Calculated properties

We ran r2SCAN with independent particles and HSE06's gap, at long wavelengths on BaGeO2 (Cmcm) (gap: HSE06, wavelength: 589, thickness: 500) and found that its static refractive index in the independent-particle approximation is 2.42 and its zero-frequency birefringence at the independent-particle level is 1.276. We ran r2SCAN with independent particles and r2SCANh's gap, at long wavelengths on BaSrZr2SeS5 (Pmc21) (gap: own, wavelength: 1550, thickness: 500) and found that its static refractive index in the independent-particle approximation is 2.79 and its zero-frequency birefringence at the independent-particle level is 0.095. We ran r2SCAN+rVV10 with independent particles and HSE06's gap, at long wavelengths on cristobalite-like GeSe2 (I-42d) (gap: HSE06, wavelength: 589, thickness: 500) and found that its static refractive index in the independent-particle approximation is 2.67 and its zero-frequency birefringence at the independent-particle level is 0.075. Measurements on GeSe2 (phase not stated) find a refractive index of 2.83 (at 589 nm, middle principal value). When delafossite CuFeO2 (R-3m) (gap: HSE06, wavelength: 589, thickness: 30) is calculated with r2SCAN+U with independent particles and HSE06's gap, at long wavelengths, the static refractive index in the independent-particle approximation is 2.58 and the zero-frequency birefringence at the independent-particle level is 0.110. When W15Te6Se10S14 (P-6) (gap: HSE06, wavelength: 589, thickness: 500) is calculated with r2SCAN+rVV10 with independent particles and HSE06's gap, at long wavelengths, the static refractive index in the independent-particle approximation is 3.46 and the zero-frequency birefringence at the independent-particle level is 0.777. When Zn3ZrTi2N6 (P31m) (gap: HSE06, wavelength: 589, thickness: 500) is calculated with r2SCAN with independent particles and HSE06's gap, at long wavelengths, the static refractive index in the independent-particle approximation is 2.88 and the zero-frequency birefringence at the independent-particle level is 0.244. We ran r2SCAN with independent particles and HSE06's gap, at long wavelengths on CoOs2As6 (P-1) (gap: HSE06, wavelength: 248, thickness: 500) and found that its static refractive index in the independent-particle approximation is 4.29 and its zero-frequency birefringence at the independent-particle level is 0.349. When BaWO3F2 (P2_1) (gap: HSE06, wavelength: 355, thickness: 500) is calculated with r2SCAN with independent particles and HSE06's gap, at long wavelengths, the static refractive index in the independent-particle approximation is 1.79 and the zero-frequency birefringence at the independent-particle level is 0.119.